Computed values

chalcopyrite AgGaS2 (I-42d, #122), neutral sulfur monovacancy, S-rich conditions | r2SCAN | formation energy 2.58 eV
O5 Se2 (P21/c, #14), neutral oxygen monovacancy, lattice site 4e, (x, y, z) = (0.21, 0.15, 0.04), at the O-rich chemical potential | r2SCAN+rVV10 | formation energy 0.17 eV